DFT results

Calculations on diffusion of the Al vacancy along the coincidence interface of CoAl(110) with Si-terminated 3C-SiC(111) (commensurate 8:11 interface supercell, rotated 12.4°, SiC strained 3.1%/-3.3%) with RPBE (remark: the same calculation in r2SCAN missed its lab check; an idealized interface; the host has moments that may be an artifact; not relaxed in its magnetic state; the interface was relaxed in a higher electronic state) yield a ΔE_seg (reference: same defect in bulk CoAl, negative = segregation favored) of -0.82 eV.